First-principles data

zinc-blende CdS (space group F-43m), (110) surface, 18.7 Å film by HSE06 -> calculated E_g (direct) 2.340 eV [experiment: bulk CdS (sphalerite, F-43m): band gap = 2.42 eV (298 K)]
4H hexagonal elemental silver by GGA-PBEsol -> DOS near E_F (about ±0.2 eV) 0.269 states/eV per atom, ⟨v_F⟩ 13.66 10⁵ m/s
monoclinic ordered W0.75Mo0.25Ge0.75Si1.25 (space group Cm) by LAK -> DOS near E_F (about ±0.4 eV) 0.108 states/eV per atom
α-elemental tin, (111) slab, slab thickness 11.5 Å, H-passivated by PET-MAD-S 1.6 (machine-learned potential) -> surface energy referenced to the bulk and molecular H2 0.489 J/m^2
trigonal dicalcium nitride hydride (space group P-3m1), (10-10) slab, slab thickness = 12.0 Å by vdW-DF-C09 (remark: doubtful) -> calculated energy gap 1.34 eV
rhombohedral ordered In0.5Al0.5P0.5As0.5 (space group R3m) by r²SCAN -> calculated largest gap near E_F 1.725 eV, calculated E_gap (HOMO-LUMO) 1.725 eV
orthorhombic ordered PbHf0.5Ti0.5O3 (space group Amm2), neutral hafnium antisite on the lead site (Hf(Pb)), supercell of 30 atoms by GGA-PBEsol -> mean radial displacement of the defect's first coordination shell (positive outward) -0.300 angstrom, maximum change in position of a host atom 0.876 angstrom
monoclinic Ni2Fe (space group P2/m), (001) slab, slab thickness = 12.1 Å by EAM (force field) -> surface formation energy 1.72 J/m^2
rock-salt SrO (space group Fm-3m), (001) surface, 12.8 Å film by PBE+D4 -> electron affinity χ 0.86 eV [experiment: SrO (Fm-3m): electron affinity = 1 eV]
tetragonal MoGeSi (space group I4mm), substitutional niobium impurity at the molybdenum site (Nb(Mo)), site fraction 1/9 by GGA-PBE (remark: doubtful: it includes the strain energy of another functional's geometry) -> energy of substitution -0.13 eV
monoclinic ordered SnSe1.25S0.75 (space group Cm), isolated sheet, 1L nanosheet by SCAN -> calculated energy gap 1.05 eV
orthorhombic ReMoS2Te2 (space group Imm2), (110) slab, slab thickness = 15.0 Å by GGA-PBEsol -> DOS near E_F (about ±0.2 eV) 0.313 states/eV per atom